Simulation summary

formula  system  theory  remark  gas-phase electronic part of the Gibbs energy barrier at 25 °C [kJ/mol]  continuum solvation part of the Gibbs energy barrier at 25 °C [kJ/mol]  zero-point part of the Gibbs energy barrier at 25 °C [kJ/mol]  thermal enthalpy part of the Gibbs energy barrier at 25 °C [kJ/mol]  entropic (-TΔS) part of the Gibbs energy barrier at 25 °C [kJ/mol]
HF$_{2}$⁻-induced splitting of the Si–Si linkage in Si(SiH$_{3}$)$_{2}$F-SiH$_{3}$ (a molecular model of silicon) in water with NH$_{4}$⁺ present  3 further explicit waters, etchant at 1 mol/L, its parts already together, associative path  ωB97M-V/SMD//B3LYP-D4  this method missed its lab check  42.8  -8.4  -3.1  -0.4  55.4